DFT results

- an adlayer of Cp on Si-terminated C54-TiSi2(111), 1.82 nm² cell: r2SCAN+rVV10//rev-vdW-DF2 (remark: not checked against measurements) mean formation energy per adsorbate (0.6 per nm², against CH4(g) and H2(g)) 6.18 eV, mean formation energy per adsorbate (1.1 per nm², against CH4(g) and H2(g)) 6.19 eV, mean formation energy per adsorbate (2.2 per nm², against CH4(g) and H2(g)) 6.21 eV, mean formation energy per adsorbate (3.3 per nm², against CH4(g) and H2(g)) 6.39 eV, mean formation energy per adsorbate (3.9 per nm², against CH4(g) and H2(g)) 6.45 eV, mean formation energy per adsorbate (4.4 per nm², against CH4(g) and H2(g)) 6.56 eV
- an adlayer of atomic I on Si-terminated hexagonal MoSi2(10-11), 1.07 nm² cell: r2SCAN+rVV10//rev-vdW-DF2 (remark: not checked against measurements) mean formation energy per adsorbate (5.6 per nm², against I2(g)) -1.40 eV
- Si adatom layer on the (10-15) face of ruthenium, supercell area of 1.35 nm²: r2SCAN+rVV10//rev-vdW-DF2 (remark: the surface itself rearranges; at best metastable in rev-vdW-DF2) mean formation energy per adsorbate (17.7 per nm², against SiH4(g) and H2(g)) -1.04 eV
- (CH3)3CN(ads) on Mo(111), supercell area of 1.55 nm²: r2SCAN+rVV10//rev-vdW-DF2 (remark: not checked against measurements) mean formation energy per adsorbate (0.6 per nm², against CH4(g), NH3(g) and H2(g)) 1.67 eV, mean formation energy per adsorbate (1.3 per nm², against CH4(g), NH3(g) and H2(g)) 1.66 eV, mean formation energy per adsorbate (1.9 per nm², against CH4(g), NH3(g) and H2(g)) 1.66 eV, mean formation energy per adsorbate (2.6 per nm², against CH4(g), NH3(g) and H2(g)) 1.74 eV, mean formation energy per adsorbate (3.2 per nm², against CH4(g), NH3(g) and H2(g)) 1.79 eV, mean formation energy per adsorbate (3.9 per nm², against CH4(g), NH3(g) and H2(g)) 2.05 eV